Calculated properties

formula	space group	system	method	remark	result
triclinic BiIn3Sb2Te9	P1	neutral Bi antisite on the In site (site 1 of 3), 30-site supercell, all Δμ = 0 relative to the elemental phases	MACE-MPA-0 (machine-learned potential)	doubtful: it includes the strain energy of another functional's geometry	defect formation energy 0.12 eV
TaZrS4	P2/m	-	optB88-vdW	-	density of states within about 0.4 eV of the Fermi energy 0.395 states/eV per atom